YCu2GaO4 [No. 164]; MACE-MPA-0 (machine-learned potential); elastic constant C44: 17.74 GPa; Poisson's ratio (Hill average): 0.383; longitudinal speed of sound in a polycrystal: 5.466 km/s; transverse speed of sound in a polycrystal: 2.380 km/s; elastic Debye temperature: 333.5 K
Ca6As2Cl3Br3 [P-4m2]; PET-OMAD-S (machine-learned potential); elastic constant C44: 18.29 GPa
TmMn2B2C [No. 139]; SevenNet-l3i5 (machine-learned potential) (remark: doubtful: it relaxed to a cell whose proportions differ from the given one's by over 8%); elastic constant C44: 16.41 GPa; Poisson's ratio (Hill average): 0.380
In4Sb3Bi [No. 115]; SevenNet-0+D3(BJ) (machine-learned potential); elastic constant C44: 13.38 GPa; Poisson's ratio (Hill average): 0.376; longitudinal speed of sound in a polycrystal: 3.042 km/s; transverse speed of sound in a polycrystal: 1.354 km/s; elastic Debye temperature: 137.9 K
Al (aluminium); r²SCAN; elastic constant C44: 48.72 GPa; vs expt.: C44 = 28.5 GPa (cubic, single crystal, 298 K)
rock-salt hafnium(III) nitride [No. 225]; BLYP; elastic constant C44: 108.8 GPa; Poisson's ratio (Hill average): 0.264; longitudinal speed of sound in a polycrystal: 5.734 km/s; transverse speed of sound in a polycrystal: 3.247 km/s; elastic Debye temperature: 468.3 K; vs expt.: C44 = 150 GPa (rock salt), Poisson's ratio = 0.25 (cubic), Debye temperature = 421 K (B1, calorimetric, computed per mole of metal atoms, not per mole of all atoms, low-temperature specific heat)
B2 VRu [No. 221]; DFT-LDA; elastic constant C44: 110.5 GPa
Mo4GaCP2 [No. 164]; SevenNet-0 (machine-learned potential); elastic constant C44: 61.73 GPa; Poisson's ratio (Hill average): 0.399; longitudinal speed of sound in a polycrystal: 6.316 km/s; transverse speed of sound in a polycrystal: 2.590 km/s; elastic Debye temperature: 360.5 K